DFT results

Compound & System & Method & Remark & Mean harmonic wavenumber weighted by IR intensity [cm-1] & ω_harm (D in place of H) [cm-1] \\
\hline
low-cristobalite SiO2(101) (single-silanol coverage: 4.9 nm⁻²) & band of the bend of CH bonded to two C and Hf (mixed with the C-C stretch of CH bonded to two C and Hf; the 2nd highest in wavenumber of 5 such; 4 modes per cell) at the reacting site after the step O-H* + Hf(MeCp)2Me(OMe) → O-Hf(MeCp)2(OMe)* + CH4, 1.6 nm² per periodic cell & r2SCAN+rVV10 & such values missed their lab check in r2SCAN+rVV10; the product may have lower forms & 1062 & 806 \\